non-crystalline In2O3, reaction In-O + H2 → In-H + H-O of one molecule with one In-O bond, single reaction site chosen for low E_product, 2.05 Å bond, first shell of attacked In: 5 O, of leaving O: 3 In, θ at O = 100° and 141° relative to the bond by r²SCAN+rVV10 (remark: barely checked against measurements; a learned potential made the glass; probably about 0.2 eV too low, to judge by coupled cluster on molecules; the search is unsure in glasses with a metal; reducing the cations instead may be far more favourable; the attacked bond doesn't fully break) → E_TS (vs. free gas + empty glass) 0.96 eV, reaction barrier measured from the molecule's most stable state beside the bond 0.22 eV
gaseous NbF4(OiPr), name: tetrafluoro(isopropoxo)niobium by ωB97M-V//ωB97X-D3(BJ) → Nb 4d character of the added electron's orbital in the geometry-optimised anion 70 %, F 2p character of the added electron's orbital in the geometry-optimised anion 14 %, O 2p character of the added electron's orbital in the geometry-optimised anion 4 %, weight of the relaxed anion's excess-electron orbital outside the span of the occupied free-atom shells 10 %, √⟨r²⟩ of the excess-electron orbital at the anion's equilibrium structure 1.4 Å
polar o-phase (Pca21) ZrO2 (101) film with 8 layers of metal ions and vacuum on both sides, polarization axis c, -1.5% applied biaxial strain, adsorbate-free by r²SCAN+rVV10 (remark: not checked against measurements) → energy of the bulk counterpart under the same strain above the strain-free bulk P21/c phase 53.3 meV per cation
H/Si0.5Ge0.5(100)-(2×1) at a coverage of one H on each dimer atom, etch step (*Ge)(*GeH)(*Si)Si(OH) + H2O(g) → (*Ge)(*Si)Si(OH)2 + *GeH2 (H2O breaking the Si-Ge dimer bond), Si site with initial bond lengths Si–O 1.66 Å, Si–Si 2.36 Å, Si–Ge 2.40 and 2.46 Å, cleavage of the 2.46 Å bond, 1.22 nm² surface cell by transition-state theory on rev-vdW-DF2//r²SCAN+rVV10 (remark: r2SCAN+rVV10 missed its lab check on barriers; one random arrangement of the alloy) → decadic logarithm of the barrier-crossing rate constant in s⁻¹ from the adsorbed state at 25 °C -7.1, decadic logarithm of the barrier-crossing rate constant in s⁻¹ from the adsorbed state at 250 °C 1.1, decadic logarithm of the barrier-crossing rate constant in s⁻¹ from the adsorbed state at 600 °C 5.5
substitutional Zn on an Al site near the amorphous Al2O3/amorphous InGaZn4O7 interface, within a-Al2O3, 0.9 Å beyond interface 2, first shell of 5 O by DFT-HSE06 (remark: one site in one model; this method missed its lab check) → Fermi-contact term A_iso for O-17, atom of highest spin density, q = 0 -53.0 MHz
gas-phase dissociation YCp2(SH)⁺ → YCp(SH) + Cp⁺ by ωB97M-V//ωB97X-D3(BJ) (remark: not checked against measurements) → ΔE_diss(0 K) 5.06 eV
an O vacancy near the interface of amorphous Al2O3 on bixbyite In2O3(001), 5.2 Å into the amorphous Al2O3 from interface 1 by HISS (remark: one site in one model; shallow levels aren't counted; the defect moves or rebonds away from this site; a lower structure may be missing) → equilibrium charge state at any Fermi energy within the band gap of bixbyite-phase In2O3 2 e
gaseous AsCl2(NEt2), name: dichloro(diethylamino)arsine by G0W0@ωB97X-D3(BJ)//ωB97X-D3(BJ) → electron binding energy of occupied level 13, numbered downward from the highest with degenerate levels taken together 16.6 eV, electron binding energy of occupied level 14, numbered downward from the highest with degenerate levels taken together 18.6 eV
bare Pt(111) surface, ordered monolayer of the alcohol C12H26O (R-OH → RO* + ½ H2, R = dodecyl), coverage 3.75 molecules nm⁻², 1 per surface cell by BEEF-vdW on rev-vdW-DF2 geometries (remark: not checked against measurements) → monolayer formation energy per molecule from the uncoated substrate and the vapor (negative values favorable) -0.15 eV, work function of the unfunctionalized surface 5.92 eV
α-cristobalite SiO2(101) with 4.9 single silanols per nm², reaction Y-O-H* + SiH(NMe2)3 → Y-O-SiH(NMe2)2* + HNMe2 (next cycle's ligand exchange; following O-H* + YCp3 → O-Y(C5H5)2* + CpH and then O-Y(C5H5)2* + H2O → O-Y(C5H5)(OH)* + CpH and then O-Y(C5H5)(OH)* + H2O → O-Y(OH)2* + CpH; the grafted Y is bonded to three O and one OH of the surface), 1.63 nm² cell by rev-vdW-DF2//r²SCAN+rVV10 (remark: not checked against measurements; a surface group had already gained or lost an atom, unlike in the equation; the reference surface relaxed to a lower form; the starting fragment isn't quite the equation's) → pre-reaction adsorption energy (negative = energetically favorable) -1.13 eV, ΔE from infinitely separated reactants to infinitely separated products -0.78 eV, reaction energy at the best site found, after byproduct desorption and relative to the separated reactants -1.53 eV, reaction energy ΔE_r before product desorption, referenced to the separated reactants -1.06 eV, desorption energy of the gaseous byproduct 0.28 eV
amorphous oxide of In and Zn in the atomic ratio 1:5, O atom (bonded to 1 In and 3 Zn; 3.01 Å from the defect) at interstitial H (charge -1; as a hydroxyl; nearest metals Zn at 2.4 Å, Zn at 2.4 Å, Zn at 2.5 Å, Zn at 2.6 Å and Zn at 2.6 Å) by DFT-r2SCAN (remark: such values missed their lab check; a learned potential made the glass; it may ionize in a larger cell; metals trap two of the electrons, and in HSE06 such forms are almost never as stable as charge +1; includes a lasting rearrangement of the glass) → ¹⁷O C_Q -2.36 MHz, quadrupolar asymmetry parameter η_Q 0.66
the aqueous cleavage of the Zr-O bond of Zr(OH)3-OZr(OH)3 (a cluster model of ZrO2) by H3PO4, 1 further explicit water, etchant at 1 mol/L, a path on which the metal first binds the new group by PBE0-D3(BJ)/SMD//B3LYP-D4 (remark: this method missed its lab check; the change with temperature is unreliable; the metal has fewer neighbors than in many solids, so may react far more easily than its film; the metal may hold too few waters; ωB97M-V's barriers on metals are below measured ones; forms with a further bridge, which can be much lower, were left out) → log10 of the per-bond transition state theory rate in s⁻¹ at 80 °C in 1 M etchant 5.1, log10 of the per-bond transition state theory rate in s⁻¹ at 160 °C in 1 M etchant 6.2
tetragonal TiSrO3, pair made of substitutional Na on the Sr site and substitutional Na on the Sr site, charge -1, spin 1/2, about C1 symmetry, nucleus: Na with 11 O at 2.60 to 2.97 Å, part of the defect, 6.19 Å from the atom with the most spin by PBEsol on HSE06 geometries (remark: this charge is never the stable one; some of the distortion may be the host's own; the isotropic part lacks core polarization) → ²³Na isotropic hyperfine coupling constant -0.09 MHz, anisotropic ²³Na hyperfine constant b (A∥ = a + 2b) 0.06 MHz
amorphous oxide with a metal composition of In:Ga:Zn = 1:1:4, O atom (bonded to 1 Ga and 3 Zn at 1.89 to 2.17 Å), defect-free, melt-quenched sample 5 by DFT-r2SCAN (remark: such values missed their lab check; a learned potential made the glass) → ¹⁷O C_Q 2.54 MHz, quadrupolar asymmetry parameter η_Q 0.74
monoclinic Ga2O3, pair made of substitutional Al on the Ga site and an O interstitial, charge 0, at a 6-fold site of Ga and a 3-fold site of O, C1 symmetry, atom: the defect's Al, with 6 O as neighbours by DFT-r2SCAN → highest local vibrational mode (LVM) frequency with only this atom allowed to move 506 cm-1, Einstein wavenumber along the intermediate principal axis (all other atoms fixed) 428 cm-1, ν̃_E (softest axis, all other atoms fixed) 391 cm-1
amorphous HfO2 initially with 6.7 OH per nm², after 3.3 per nm² of the OH were replaced with Br, recoil ejection of Br from the surface, Br atom 2.00 Å below the topmost atom, with 2 Br-Hf bonds to the surface, recoil along the outward surface normal, 1.19 nm² cell, 0 K by r²SCAN molecular dynamics (remark: not checked against measurements; a learned potential made the glass) → outward kinetic energy of escaped bromine (estimated, 7.567 eV recoil) 1.50 eV